- diamond cubic Si (space group Fd-3m), N on Si's site next to Pt on Si's site, in its lowest form at each charge: DFT (r2SCAN) ΔV_rel (q = +1, EF = EV) -27.0 Å^3, relaxation volume of the defect with charge +1, electron chemical potential at the CBM -29.8 Å^3, change in formation energy per unit tensile biaxial strain in the (001) plane for charge state +1 with the Fermi level at the valence band maximum 206 meV/%, dE_f/dε for uniaxial stress ∥ [110] (ε > 0 in tension, q = +1, EF = E_VBM, min. over orientations) 18 meV/%, maximum strain derivative of the defect formation energy over orientations, uniaxial tension along [110], charge state +1, Fermi level at the VBM 175 meV/%
- gallium nitride (GaN), F_N–Mn_Ga complex, minimum-energy configuration at every charge state: DFT (r2SCAN) (remark: not checked against measurements) ΔV_rel (q = -1, EF = EV) 8.2 Å^3, relaxation volume of the defect with charge -1, electron chemical potential at the CBM 2.5 Å^3, change in formation energy per unit tensile biaxial strain in the (001) plane for charge state -1 with the Fermi level at the valence band maximum -30 meV/%, dE_f/dε for uniaxial stress ∥ [100] (ε > 0 in tension, q = -1, EF = E_VBM, min. over orientations) -26 meV/%, maximum strain derivative of the defect formation energy over orientations, uniaxial tension along [100], charge state -1, Fermi level at the VBM 15 meV/%
- 4H-silicon carbide, Al_Si–B_Si complex, minimum-energy configuration at every charge state: hybrid DFT (HSE06) (remark: not checked against measurements) Ω_rel at q = 0 0.0 Å^3, slope of the defect formation energy versus biaxial strain in the (001) plane (tensile positive) for charge state 0 -2 meV/%, lowest slope of formation energy vs. tensile strain among defect orientations, uniaxial stress along [100], charge 0 -3 meV/%, highest slope of formation energy vs. tensile strain among defect orientations, uniaxial stress along [100], charge 0 0 meV/%
- alpha-Al2O3 (space group R-3c), Mg on Al's site next to Zn on Al's site, in its lowest form at each charge: DD-r2SCAN (remark: not checked against measurements) Ω_rel at q = 0 10.4 Å^3
- monoclinic HfO2 (space group P21/c), Lu on Hf's site next to W on Hf's site, in its lowest form at each charge: DFT (r2SCAN) (remark: not checked against measurements) Ω_rel at q = 0 0.4 Å^3
- gallium arsenide (GaAs), Bi_Ga center, minimum-energy configuration at every charge state: DFT (r2SCAN) ΔV_rel (q = +2, EF = EV) 22.0 Å^3, relaxation volume of the defect with charge +2, electron chemical potential at the CBM 57.4 Å^3, change in formation energy per unit tensile biaxial strain in the (001) plane for charge state +2 with the Fermi level at the valence band maximum -114 meV/%, first derivative of the defect formation energy with respect to tensile strain, [110] uniaxial stress, q = +2, Fermi level pinned at the top of the valence band -56 meV/%
- vanadium (V) (space group Im-3m, cubic), one boron atom captured by a single vacancy, nearest neighbors of B: 14 V: DFT (r2SCAN) (remark: run without spin, though r2SCAN would give the crystal moments; rough, from a coarse k-mesh) relaxation volume -8.0 Å^3
- monoclinic zirconia (space group P2₁/c, monoclinic), Cl_O–Ge_Zr complex, minimum-energy configuration at every charge state: DFT (r2SCAN) (remark: not checked against measurements) ΔV_rel (q = +1, EF = EV) 6.9 Å^3, relaxation volume of the defect with charge +1, electron chemical potential at the CBM 7.0 Å^3, change in formation energy per unit tensile biaxial strain in the (001) plane for charge state +1 with the Fermi level at the valence band maximum 41 meV/%, first derivative of the defect formation energy with respect to tensile strain, [100] uniaxial stress, q = +1, Fermi level pinned at the top of the valence band 6 meV/%
- β-Ga2O3 (space group C2/m), Ti on Ga's site next to Zn on Ga's site, in its lowest form at each charge: DFT (r2SCAN) (remark: not checked against measurements) ΔV_rel (q = +1, EF = EV) 4.4 Å^3, relaxation volume of the defect with charge +1, electron chemical potential at the CBM 11.6 Å^3
- quartz-type germanium dioxide, Pdᵢ center, in the lowest-lying minimum on its diffusion path: DFT (r2SCAN) (remark: a rival form or path lies close; not checked against measurements) Ω_rel at q = 0 20.4 Å^3
- germanium (Ge), S_Ge–Hᵢ complex, minimum-energy configuration at every charge state: DFT (r2SCAN) ΔV_rel (q = +1, EF = EV) 11.2 Å^3, relaxation volume of the defect with charge +1, electron chemical potential at the CBM 18.7 Å^3, change in formation energy per unit tensile biaxial strain in the (001) plane for charge state +1 with the Fermi level at the valence band maximum -66 meV/%, dE_f/dε for uniaxial stress ∥ [110] (ε > 0 in tension, q = +1, EF = E_VBM, min. over orientations) -74 meV/%, maximum strain derivative of the defect formation energy over orientations, uniaxial tension along [110], charge state +1, Fermi level at the VBM 10 meV/%
- bixbyite indium oxide, Ga_In–Mo_In complex, minimum-energy configuration at every charge state: hybrid DFT (HSE06) (remark: not checked against measurements) ΔV_rel (q = +2, EF = EV) -10.4 Å^3, relaxation volume of the defect with charge +2, electron chemical potential at the CBM 1.5 Å^3
- aluminum nitride (AlN), O_N–Ti_Al complex, minimum-energy configuration at every charge state: DD-r2SCAN (remark: not checked against measurements) ΔV_rel (q = -1, EF = EV) 7.6 Å^3, relaxation volume of the defect with charge -1, electron chemical potential at the CBM 0.6 Å^3, change in formation energy per unit tensile biaxial strain in the (001) plane for charge state -1 with the Fermi level at the valence band maximum -313 meV/%, dE_f/dε for uniaxial stress ∥ [100] (ε > 0 in tension, q = -1, EF = E_VBM, min. over orientations) -114 meV/%, maximum strain derivative of the defect formation energy over orientations, uniaxial tension along [100], charge state -1, Fermi level at the VBM -109 meV/%
- A-lanthanum oxide, Hf_La–Hᵢ complex, minimum-energy configuration at every charge state: hybrid DFT (HSE06) (remark: not checked against measurements) ΔV_rel (q = +2, EF = EV) 3.5 Å^3, relaxation volume of the defect with charge +2, electron chemical potential at the CBM 5.2 Å^3, change in formation energy per unit tensile biaxial strain in the (001) plane for charge state +2 with the Fermi level at the valence band maximum 83 meV/%, dE_f/dε for uniaxial stress ∥ [100] (ε > 0 in tension, q = +2, EF = E_VBM, min. over orientations) -27 meV/%, maximum strain derivative of the defect formation energy over orientations, uniaxial tension along [100], charge state +2, Fermi level at the VBM 37 meV/%
- HZO (HfZrO₄) (space group Pc, monoclinic), N_O–Ta_Hf complex, alloy with ordered site occupancies, energetically preferred defect structure taken separately for each charge: DD-r2SCAN (remark: not checked against measurements) ΔV_rel (q = -2, EF = EV) 5.4 Å^3, relaxation volume of the defect with charge -2, electron chemical potential at the CBM 1.1 Å^3, change in formation energy per unit tensile biaxial strain in the (001) plane for charge state -2 with the Fermi level at the valence band maximum -71 meV/%, first derivative of the defect formation energy with respect to tensile strain, [100] uniaxial stress, q = -2, Fermi level pinned at the top of the valence band 21 meV/%
- bixbyite yttrium oxide, Pdᵢ center, in the lowest-lying minimum on its diffusion path: hybrid DFT (HSE06) (remark: a rival form or path lies close; not checked against measurements) Ω_rel at q = 0 17.1 Å^3